Calculated properties

Formula  Space group  Functional  Result
Ba4AlGa3O10  Fmm2, No. 42  r2SCAN+rVV10  theoretical smallest direct gap 1.482 eV
InGaAlAs3  C2221, No. 20  PET-OMAD-S+D3(BJ) (machine-learned potential)  shear modulus (Hill average) 31.07 GPa; Young's modulus (Hill average) 80.56 GPa; Poisson's ratio (Hill average) 0.296; Vickers hardness (empirical estimate) 4.692 GPa; longitudinal speed of sound in a polycrystal 4.593 km/s; transverse speed of sound in a polycrystal 2.471 km/s
Ba3Mg2As4  C2/m  r²SCAN  formation energy -1.21 eV/atom
Ta2W  I4/mmm, No. 139  mBEEF  volume 16.6 Å³/atom